Calculated properties

Crystal & Space group & Case & Functional & Remark & Result \\
\hline
ordered PbZr$_{0.5}$Ti$_{0.5}$O$_3$ & R3m & Mn dopant on a Ti site (MnTi) & HSE06 & this charge state isn't settled & shortest Mn–O bond length, q = +3 1.86 Å; manganese displacement from the lattice site in the +3 charge state 0.18 Å; shortest Mn–O bond length, q = 0 1.88 Å; manganese displacement from the lattice site in the 0 charge state 0.11 Å; shortest Mn–O bond length, q = -1 1.92 Å; manganese displacement from the lattice site in the -1 charge state 0.09 Å \\
a free-standing (001) film of 10 cation layers cut from rutile (P42/mnm) TiO2 & - & 2×2 cell, with 4 HF taken up on each face per 84 Å² cell & r2SCAN+rVV10 & not checked against measurements & specific surface energy (mean of both faces, relative to the crystal and free HF at 0 K) 0.11 J m⁻²; average adsorption energy E$_{ads}$ per HF molecule, referenced to the clean slab (negative if favourable) -2.041 eV \\
H loss from SiHF$_2$* to give SiF$_2$* and H* on the Si-terminated (210) facet of HfSi (axis convention b < c < a) & - & - & rev-vdW-DF2 & not checked against measurements & reaction energy at infinite separation of the adsorbed species 0.07 eV \\
hydroxylated bixbyite In2O3(111), with 3.4 bridging OH per nm² & - & etch step *In + *OH + HCl(g) + H2O(g) → *In-Cl + H2O(g) + H2O(g) (HCl turning OH into H2O, with H2O as the proton's relay), 1.78 nm² cell & HSE06-D3(BJ)//r2SCAN+rVV10 & not checked against measurements; a higher saddle may lie on the way; includes a rearrangement after desorption; no saddle was found; the barrier from the intact adsorbed state is unknown & overall activation barrier including desorption (largest uphill energy difference from any state to a later one) 1.49 eV \\
bare m-WO$_3$(001) surface & - & etch step COF2(g) → COF (on 1 O) + F (on 1 W) (COF2 breaking its C-F bond), simulation cell with a 1.08 nm² cross-section parallel to the surface & ωB97M-V//r2SCAN+rVV10 & not checked against measurements & energy of the transition state relative to the isolated reactants 0.52 eV; reverse activation energy 0.98 eV \\
amorphous Al2O3 with 7.2 OH per nm² & - & intact adsorbed ZrCp(NMe2)3, coverage 0.45 per nm² & r2SCAN on r2SCAN+rVV10 geometries & one small patch, and a learned potential made the glass; the surface is metastable, as it has a lower form; at best metastable, as a reacted form is lower; a bond of the surface opens & change in vacuum level on adsorption (after minus before) -0.64 eV \\
bare (10$\bar{1}$0) surface of wurtzite ZnO & - & reaction MeOH → OMe* + H* (dissociative adsorption), cell cross-section 1.34 nm² parallel to the surface & HSE06-D3(BJ)//r2SCAN+rVV10 & r2SCAN+rVV10 missed its lab check on barriers & barrier height referenced to the adsorbed state 0.61 eV; apparent activation energy (TS relative to the separated reactants) -0.74 eV; reverse activation energy 0.22 eV \\
A-lanthana & - & Ni dopant on a La site (NiLa), charge -1, spin 1, about C3v symmetry, nucleus: Ni with 4 O at 2.00 to 2.03 Å, part of the defect and with the most spin & HSE06 & transition-metal guests' couplings missed their lab check; much of the isotropic part may be the PAW potential's error; the orbital term is left out, and may be large & ⁶¹Ni principal hyperfine coupling constant of smallest magnitude 48.1 MHz; principal component of A(⁶¹Ni) with the second-largest absolute value 48.1 MHz; largest-magnitude eigenvalue of the nickel-61 hyperfine coupling tensor 51.2 MHz; core-electron contribution to the isotropic hyperfine constant A$_{iso}$ of nickel-61 87.3 MHz \\
zinc-blende silicon carbide & - & Mn dopant on a Si site (MnSi), 3C polytype, charge -2, spin 5/2, about Td symmetry, nucleus: Si with 4 C at 1.82 to 1.90 Å, 3.08 Å from the atom with the most spin, mean of 12 alike & HSE06 & the isotropic part lacks core polarization & Fermi-contact hyperfine coupling a for silicon-29 -5.27 MHz; b(²⁹Si) (A∥ = a + 2b) -0.42 MHz \\
baddeleyite (zirconium dioxide) & - & interstitial N atom (N$_{\mathrm{i}}$), total spin moment of 0 μB in the +1 charge state and 1 μB in the 0 charge state, with a metastable structure in the +1 charge state & HSE06 & a lower electronic state was found; one charge is never the lowest (negative U); the carrier changes its orbital on the way; one vibration describes it poorly; the host also self-traps holes; such barriers missed their lab check, and real ones can be far lower & classical h⁺ capture barrier (CCD curve crossing, q$_{initial}$ = 0) 0.09 eV \\
a free-standing (210) film of 8 cation layers cut from antipolar orthorhombic (Pbca) HfO2 & - & indexed on a 10.0 × 5.2 × 5.0 Å cell, with 3 H2O taken up on each face per 73 Å² cell & r2SCAN+rVV10 & not checked against measurements & average metal–OH bond length of surface μ_3-OH 2.27 Å; mean Bader charge of surface μ_3-OH -0.69 e \\
rhombohedral LaAlO3 & R-3c & Fe on Al's site, in its lowest form at each charge & r²SCAN & rough, as the host's stress is far from linear; not checked against measurements & relaxation volume ΔV$_{rel}$ of the 0 charge state 6.7 Å^3 \\
pristine tantalum (110) substrate & - & Mo atom (bonded to 4 Ta of the surface) of reacted MoCl5 (split into Mo (on Ta) and 5 × Cl (on Ta)), coverage 0.81 × 10¹⁴ cm⁻² & PBEsol ΔSCF on r2SCAN+rVV10 geometries & not checked against measurements; other products may be lower; less sure for a transition metal in a compound & Mo 3d5/2 core-level shift vs. Mo bonded to 6 C in gaseous molybdenum hexacarbonyl (adsorbate-free surface work function added) -3.16 eV \\
amorphous In-Ga-Zn oxide (In:Ga:Zn = 2:3:1) & - & In atom (bonded to 6 O; 3.80 Å from the defect) at an O vacancy holding one H (charge +1; as H on metal; the missing O was bonded to 2 In and 2 Ga; nearest metals Ga at 1.9 Å, In at 2.3 Å, Ga at 2.5 Å, In at 2.8 Å and Ga at 3.6 Å) & r²SCAN & such values missed their lab check, which had only other elements; a learned potential made the glass & ¹¹⁵In C_Q 203 MHz; EFG tensor asymmetry 0.33 \\
reaction Ir(hfac)(CO)$_2$* → Ir(CF$_3$C(O)CC(CF$_3$)O)(CO)$_2$* + H* on Ir(111) precovered with 5.6 NH per nm² & - & 1.61 nm² cell, hfac: hexafluoroacetylacetonate & rev-vdW-DF2 & this method missed its lab check on clean surfaces' barriers; the layer has a lower arrangement that the search missed; the barrier may be too high, as the path starts above the reactants' lowest state; counts from the reactant's rearranged layer; the top may be too high, as its layer is in a higher form than the reactant's; the search may have missed a lower arrangement of the layer & apparent activation energy relative to the gas-phase reactant -0.78 eV; coverage-induced shift of the transition-state energy from its clean-surface value, both relative to the gas phase 1.01 eV \\
first transition state in the aqueous cleavage of the Si-O bond of Si(CH3)2-O in the ring Si(CH3)2O(SiH2O) (a cluster model of a low-k organosilicate) by HF & - & 3 further explicit waters, etchant at 1 mol/L, associative path; at this point: Si-F forms and H transfer & ωB97M-V/SMD//B3LYP-D4 & a structure keeps a stray imaginary mode & Wiberg bond index of the Si–O bond to the leaving group 0.58; IAO charge on the central Si atom 1.68 e; IAO partial charge of the leaving oxygen atom -1.06 e; Wiberg bond order of the Si–F bond being formed 0.16 \\
bond scission in SiH$_3$N(CH$_3$)$_2$* to give N(CH$_3$)$_2$* and SiH$_3$* on Si-terminated TaSi$_2$(10$\bar{1}$2) with a pre-existing I adlayer of 6.5 atoms per nm² & - & 1.53 nm² of surface per periodic cell & rev-vdW-DF2 & this method missed its lab check on clean surfaces' barriers; the surface itself rearranges; an adsorbed state may be short-lived; it may split as it lands; the layer rearranges into a higher form than its reference, and a lower one may exist; the search may have missed a lower arrangement of the layer & energy barrier for the surface reaction from the adsorbed initial state 2.86 eV \\
pristine (111) facet of Rh & - & ordered monolayer of the phosphonic acid C10H6F17O3P (R-PO(OH)2 → RPO3* + H2, R = 1H,1H,2H,2H-perfluorodecyl), 3.22 molecules per square nanometre, with 2 in the computational cell & rev-vdW-DF2 & this kind of calculation missed its lab check; such tilts were far too large & average tail tilt angle from the surface normal 34 ° \\
an extra Au atom in amorphous Si3N4 & - & mean over cells' lowest sites & PBEsol on r2SCAN geometries & not checked against measurements; a learned potential made the glass; the guest binds to a flaw of the glass in some cells; charge or spin leaves the guest in some cells; inside a band & E(+2/+1) - E$_{VBM}$ -0.29 eV \\
amorphous gallium-zinc oxide (5:1 Ga:Zn) & - & O atom (neighbours Ga at 1.80 Å (which has 4 O), Ga at 1.84 Å (3 O); 2.34 Å from the defect) at an O vacancy (charge 0; the missing O was bonded to 3 Ga; nearest metals Ga at 1.2 Å, Ga at 1.7 Å, Ga at 2.6 Å, Ga at 3.1 Å and Ga at 3.1 Å), 1 eV smearing, energy calibration from the experimental ZnO peak position & r2SCAN with a full core hole & not checked against measurements; a learned potential made the glass; includes a lasting rearrangement of the glass & maximum cross-section σ$_{max}$ of the 1st of 4 O K-edge absorption peaks 0.87 Mb; peak absorption cross section at the oxygen K edge (2nd peak out of 4) 0.99 Mb; σ$_{abs}$ at the 3rd of 4 O K-edge peaks 0.48 Mb; absolute height of the 4th of 4 oxygen K-edge XAS peaks 0.42 Mb \\
amorphous gallium-zinc oxide (1:5 Ga:Zn) & - & Ga atom (neighbours O at 1.86, 1.91 and 1.93 Å; nearest metal Zn at 3.02 Å; 1.8 Å from the defect) with the most spin in its sphere at an O vacancy holding one H (charge 0; as H on metal; the missing O was bonded to 1 Ga and 2 Zn; nearest metals Ga at 1.8 Å, Zn at 1.9 Å, Zn at 1.9 Å, Zn at 3.2 Å and Zn at 3.3 Å) & HSE06 on r2SCAN geometries & not checked against measurements; a learned potential made the glass; it may ionize in a larger cell; this method's Ga and In couplings were 30 to 70% too small in two measured radicals; the isotropic part lacks core polarization; this form is never the stable one in HSE06 & A$_{iso}$(⁶⁹Ga) 3572 MHz; smallest-magnitude principal value of the ⁶⁹Ga hyperfine tensor 3500 MHz; intermediate-magnitude principal value of the ⁶⁹Ga hyperfine tensor 3502 MHz; principal ⁶⁹Ga hyperfine coupling constant of largest magnitude 3714 MHz \\
ordered Hf$_{0.5}$Zr$_{0.5}$O$_2$ & Cmmm & Pd dopant on a Hf site (PdHf) & DD-RSH-CAM & - & shortest Pd–O bond length, q = 0 2.02 Å; palladium displacement from the lattice site in the 0 charge state 0.00 Å; shortest Pd–O bond length, q = -1 2.03 Å; palladium displacement from the lattice site in the -1 charge state 0.00 Å; shortest Pd–O bond length, q = -2 2.19 Å; palladium displacement from the lattice site in the -2 charge state 0.00 Å \\
the gas-phase dissociation Co(CO)(NO)(PMe3)⁺ → Co(NO)(PMe3) + CO⁺ & - & - & ωB97M-V//ωB97X-D3(BJ) & not checked against measurements; spin-contaminated & E$_{diss}$ at 0 K 9.23 eV \\
the aqueous oxidation of the Si-H bond of Si-H at a corner of a ten-atom cage cut from silicon and capped with H, as on a (111) face (a cluster model of silicon) by ClO⁻ & - & 3 further explicit waters, etchant at 1 mol/L, an alternative to the lowest path found, one-step oxidation & LC-ωPBE-D3(BJ)/SMD//B3LYP-D4 & this method missed its lab check; only the oxidant's O transfer was searched, and its Cl transfer may be much faster & free energy of activation ΔG$_{act}$ (25 °C, max. rise from reactants or any prior minimum) 131.6 kJ/mol \\
an O vacancy near the interface of Al2O3 on As-terminated GaAs(001) & - & 4.7 Å into the amorphous Al2O3 from interface 1, the upper As-terminated (001) face of GaAs against Al2O3, at a site bonded to 2 Al, Fermi level at the VBM of GaAs, against O2 molecules & r²SCAN & one site in one model; a lower structure may be missing; not checked against measurements & formation energy of the defect with charge q = +2 7.20 eV \\
reaction SiOC(CH3)(CHC(CH3)(O))* → acac* + Si* on Co/Si-terminated CoSi2(110) & - & acac: acetylacetonate & r2SCAN+rVV10//rev-vdW-DF2 & not checked against measurements & reaction energy at infinite separation of the adsorbed species -0.23 eV \\
hydrogenated silicon-rich silicon nitride (SRN, a-SiN:H, H atomic fraction 13%) represented by Si$_{52}$N$_{56}$H$_{16}$ & - & reaction Si-Si + HCl → Si-Cl + H-Si of one molecule with one Si-Si bond, scission of a representative 2.28 Å Si–Si bond, attacked end attached to 2 N and 2 Si, leaving end to 2 N and 2 Si at 86°, 102° and 119° relative to the scissile bond & PBE0-D3(BJ) on r2SCAN+rVV10 geometries & the glass is a bond-switching model & calculated band gap at Γ of the host cell before the molecule is added 3.99 eV; calculated Γ–Γ gap of the periodic cell at the reactant-complex geometry 3.97 eV \\
perovskite BaTiO$_3$ supercell of 8 formula units with 1 Ti replaced by In and another 1 by Ta & - & most stable configuration found, fully relaxed, monoclinic Cm, pseudocubic a ≤ b ≤ c & PBEsol on r2SCAN+rVV10 geometries & not checked against measurements & average BEC of Ba along a 2.78 e; average Born effective charge of Ba along the b axis 2.78 e; avg. Ba Born effective charge (BEC, cc component) 2.84 e; average BEC of Ti along a 6.03 e; average Born effective charge of Ti along the b axis 6.03 e; avg. Ti Born effective charge (BEC, cc component) 5.50 e \\
molybdenum monocarbide (MoC) & P$\bar{6}$m2 & vacancy-mediated Ca diffusion, substitutional on the Mo site, paired with V_Mo & optB86b-vdW on r2SCAN geometries & not checked against measurements; the host rearranges differently round the pair and the lone vacancy & binding energy of the solute–vacancy pair (positive values mean binding) 1.57 eV \\
amorphous 3:2:1 indium-gallium-zinc oxide & - & O atom (neighbours Zn at 2.04 Å (which has 4 O), Zn at 2.05 Å (3 O), In at 2.06 Å (6 O), In at 2.13 Å (6 O); 3.56 Å from the defect) at an O vacancy holding one H (charge -1; as H on metal; the missing O was bonded to 1 In, 1 Ga and 1 Zn; nearest metals In at 1.9 Å, Ga at 2.0 Å, Zn at 2.4 Å, In at 2.5 Å and Ga at 3.0 Å) & r²SCAN & such values missed their lab check; a learned potential made the glass; it may ionize in a larger cell; metals trap two of the electrons, and in HSE06 such forms are almost never as stable as charge +1; includes a lasting rearrangement of the glass & nuclear quadrupole coupling constant C_Q of ¹⁷O 3.37 MHz; EFG tensor asymmetry 0.73 \\
gas-phase formation of SiH$_2$ICH$_2$CH$_3$ and Al(C$_2$H$_5$)$_2$I from SiH$_2$I$_2$ and Al(C$_2$H$_5$)$_3$ via ligand exchange & - & - & ωB97X-D3(BJ) & - & ΔS$_{rxn}$ at 298 K and 1 bar 6.0 J/(mol K); ZPE contribution to the enthalpy of reaction 5.0 kJ/mol \\
amorphous indium-zinc oxide (5:1 In:Zn) & - & O atom (neighbours In at 2.01 Å (which has 5 O), In at 2.08 Å (5 O), In at 2.09 Å (6 O)), quenched sample no. 1, free of defects, convolved with a 1 eV broadening function, energies calibrated on the observed peak of ZnO & r2SCAN with half a core hole & not checked against measurements; a learned potential made the glass & maximum cross-section σ$_{max}$ of the 1st of 3 O K-edge absorption peaks 1.14 Mb; peak absorption cross section at the oxygen K edge (2nd peak out of 3) 1.05 Mb; σ$_{abs}$ at the 3rd of 3 O K-edge peaks 0.55 Mb \\